First-principles data

clean Al(111) single-crystal surface, ordered monolayer of the thiol C4H10S (R-SH → RS* + ½ H2, R = butyl), 1-molecule cell, 4.84 molecules/nm² by r2SCAN+rVV10 on rev-vdW-DF2 geometries (remark: not checked against measurements; a thicker slab binds a little more weakly) -> per-molecule reaction energy ΔEr (from the uncoated surface and gaseous reactant, ΔEr < 0 favorable) -1.37 eV